Calculated properties

crystal & case & functional & shortest adsorbate–surface O–Ni distance [angstrom] & largest Δd(C-O) on adsorption [angstrom] \\
\hline
isopropanol adsorbed on clean Ni(111) & coverage 1.20 per nm², intact & r²SCAN+rVV10 & 2.09 & 0.030 \\